DFT results

Rb6KO (C2/c)
functional: r²SCAN
mass per unit volume: 1.76 g/cm3
decomposition energy (negative if stable): 16 meV per atom
cohesive energy Ec: 1.43 eV per atom
DOS at EF: 0.57 per eV per atom

Cu2MgGeTeSe3 (Cm, monoclinic)
functional: r²SCAN
mass per unit volume: 5.10 g/cm3
decomposition energy (negative if stable): 47 meV per atom
cohesive energy Ec: 3.41 eV per atom

LaIrPdGe2 (P4/nmm)
functional: r²SCAN
mass per unit volume: 10.10 g/cm3
decomposition energy (negative if stable): -12 meV per atom
cohesive energy Ec: 5.47 eV per atom
DOS at EF: 0.55 per eV per atom

Ca3TmRh8 (R3m, rhombohedral)
functional: r²SCAN
mass per unit volume: 8.82 g/cm3
decomposition energy (negative if stable): -2 meV per atom
DOS at EF: 0.92 per eV per atom

Sr3Zr2O7 (I4/mmm, tetragonal)
functional: r²SCAN
mass per unit volume: 5.16 g/cm3
decomposition energy (negative if stable): 37 meV per atom
cohesive energy Ec: 6.51 eV per atom

LiGdO2 (Pnma, orthorhombic)
functional: r²SCAN
mass per unit volume: 6.30 g/cm3
decomposition energy (negative if stable): -1 meV per atom
cohesive energy Ec: 5.89 eV per atom

IrGa2 (Cmcm, orthorhombic)
functional: r2SCAN+rVV10
mass per unit volume: 12.11 g/cm3
decomposition energy (negative if stable): -5 meV per atom
cohesive energy Ec: 5.05 eV per atom
DOS at EF: 0.17 per eV per atom

NaZn(SO4)F (C2/c, monoclinic)
functional: r2SCAN+rVV10
mass per unit volume: 3.73 g/cm3
decomposition energy (negative if stable): -16 meV per atom
cohesive energy Ec: 4.24 eV per atom

YCoSi2 (Cmcm, orthorhombic)
functional: r²SCAN
mass per unit volume: 5.26 g/cm3
decomposition energy (negative if stable): -11 meV per atom
DOS at EF: 0.44 per eV per atom

Ta5Se2 (I4/mmm, tetragonal)
functional: r2SCAN+rVV10
mass per unit volume: 13.42 g/cm3
decomposition energy (negative if stable): 0 meV per atom
cohesive energy Ec: 7.19 eV per atom
DOS at EF: 0.59 per eV per atom

Ca4Ni2RuC5 (C2, monoclinic)
functional: r²SCAN
mass per unit volume: 3.78 g/cm3
decomposition energy (negative if stable): 36 meV per atom
cohesive energy Ec: 5.37 eV per atom
DOS at EF: 0.22 per eV per atom

Fe3GaSn2 (P6/mmm)
functional: r²SCAN
mass per unit volume: 7.66 g/cm3
decomposition energy (negative if stable): 86 meV per atom
cohesive energy Ec: 3.89 eV per atom
DOS at EF: 0.31 per eV per atom

LiCo3Ga4 (Pmmm)
functional: r²SCAN
mass per unit volume: 7.92 g/cm3
decomposition energy (negative if stable): 57 meV per atom
cohesive energy Ec: 3.57 eV per atom
DOS at EF: 0.34 per eV per atom

CuCd3InS5 (P1)
functional: r²SCAN
mass per unit volume: 4.76 g/cm3
decomposition energy (negative if stable): 10 meV per atom
cohesive energy Ec: 3.15 eV per atom

Sc2Mg2Ti (I4/mmm, tetragonal)
functional: r²SCAN
mass per unit volume: 2.77 g/cm3
decomposition energy (negative if stable): 14 meV per atom
cohesive energy Ec: 3.25 eV per atom
DOS at EF: 0.47 per eV per atom

HfSiO4 (I41/amd)
functional: r²SCAN
mass per unit volume: 6.95 g/cm3
decomposition energy (negative if stable): -40 meV per atom
cohesive energy Ec: 7.18 eV per atom
expt.: density 6.97 g/cm³ (hafnon, calculated from X-ray cell, synthetic)